First-principles data

We ran r2SCAN meta-GGA on a Ga atom (bonded to 4 O at 1.85 to 1.91 Å) in amorphous Ga-Zn oxide (Ga:Zn = 2:1) (defect-free, quenched sample 6) (remark: such values missed their lab check; a learned potential made the glass) and found that its C_Q(⁷¹Ga) is 20.7 MHz and its EFG asymmetry parameter η is 0.27.

We ran r2SCAN meta-GGA on a Ga atom (bonded to 5 O; 2.62 Å from the defect) at interstitial H (charge +1; as a hydroxyl; nearest metals Ga at 2.4 Å, Ga at 2.5 Å, Ga at 2.6 Å, Ga at 3.0 Å and Ga at 3.4 Å) in amorphous In-Ga oxide (In:Ga = 1:5) (remark: such values missed their lab check; a learned potential made the glass) and found that its C_Q(⁷¹Ga) is 12.0 MHz and its EFG asymmetry parameter η is 0.49.

When a Ga atom (bonded to 4 O; 2.24 Å from the defect) at interstitial H (charge -1; as a hydroxyl; nearest metals Zn at 2.2 Å, Ga at 2.2 Å, In at 2.7 Å, Zn at 2.8 Å and Ga at 3.1 Å) in a-InGaZnO (In:Ga:Zn = 1:2:1) is calculated with LAK on r2SCAN geometries (remark: such values missed their lab check; a learned potential made the glass; metals trap two of the electrons, and in HSE06 such forms are almost never as stable as charge +1), the C_Q(⁷¹Ga) is -19.4 MHz.

We ran LAK on r2SCAN geometries on a Ga atom (bonded to 5 O; to 6 O without the defect; 3.43 Å from the defect) at interstitial H (charge +1; as a hydroxyl; nearest metals Ga at 2.3 Å, Ga at 2.4 Å, Ga at 2.7 Å, Ga at 2.9 Å and Ga at 3.0 Å) in amorphous gallium zinc oxide with an atomic Ga:Zn ratio of 5:1 (remark: such values missed their lab check; a learned potential made the glass) and found that its C_Q(⁷¹Ga) is 17.4 MHz.